Q: What does hybrid DFT (HSE06) give for CrPS₃ (C2/m)?
A: The calculated VBM–CBM gap is 0.0 eV.

Q: What does DFT (r2SCAN) give for InAlS3 (P63/mmc) (+1% uniaxial strain along [11-20])?
A: The calculated VBM–CBM gap is 1.8 eV.

Q: What does PBE0@PBE give for ordered Ga₀.₇₅Al₀.₂₅Sb (Amm2) (+1% uniaxial strain along [010])?
A: The calculated VBM–CBM gap is 1.6 eV.

Task: estimate the vdW-DF-C09 result for InBNSb (Pmm2).
Answer: calculated VBM–CBM gap 0.0 eV

Task: estimate the RPBE result for ordered In₀.₇₅Al₀.₂₅N (P-43m) (on the lattice of Ga3AlN4).
Answer: calculated VBM–CBM gap 1.1 eV

Task: estimate the DFT (PBEsol) result for NaBrF (I4/mmm) (at 1.5 GPa).
Answer: calculated VBM–CBM gap 0.6 eV

Q: What does DFT-LDA give for Sn₃ZrS₈ (R-3m) (+3.6% uniaxial strain along [0001])?
A: The calculated VBM–CBM gap is 0.3 eV.

Q: What does optB88-vdW give for gray selenium (Se)?
A: The calculated VBM–CBM gap is 0.6 eV.
In the lab, Se (P3221) shows a band gap of 1.79 eV (hexagonal, polycrystal, 298 K, indirect, from fit to absorption edge, photovoltaic absorption edge).

Task: estimate the r2SCAN0 result for InCuP₂Se₆ (P-31c).
Answer: calculated VBM–CBM gap 2.1 eV

Q: What does DFT (PBEsol) give for CrAgS₂ (R3m) (-4.5% biaxial strain in the (0001) plane, other dimensions held)?
A: The calculated VBM–CBM gap is 0.0 eV.

Task: estimate the HSEsol result for CuInSnO4 (Pmc21).
Answer: calculated VBM–CBM gap 0.0 eV

Task: estimate the TASK result for GaInPSb (Pmm2) (-1.6% biaxial strain in the (001) plane).
Answer: calculated VBM–CBM gap 0.4 eV